Calculated properties

At the r2SCAN+rVV10 with HSE06 band edges level, a N_Se center in tetragonal AgIn2PSe2 in I-4m2 (remark: further charges may be stable) shows a transition level above valence band (0/-1) of 0.50 eV and a transition level below conduction band (0/-1) of 0.36 eV.
According to DFT (r2SCAN), the (001) facet of monoclinic BaPt2Ga2 in P21/c (a half layer of Ba termination above Pt) has a tensile surface stress averaged over directions of 0.3 N/m.